DFT results

Formula  Space group  Case  Theory  Remark  ΔEf at -2% biaxial strain in the (001) plane, lowest-energy defect orientation, q = +1, EF = E_VBM [meV]
diamond cubic Si  Fd-3m  Mn on Si's site, in its lowest form at each charge  HSE06  a charge isn't stable at this strain  145